Compound  Symmetry  Functional  Result
Nb3Ru5Co2Ag2  Pm  DFT-r2SCAN  density of states within about 0.4 eV of the Fermi energy 0.707 states/eV per atom; degree of spin polarisation around EF -14.75 %; maximum spin magnetic moment on a single atom 1.766 μB
W2CoPt4Cu  #47  AM05  density of states within about 0.4 eV of the Fermi energy 1.225 states/eV per atom; maximum spin magnetic moment on a single atom 1.288 μB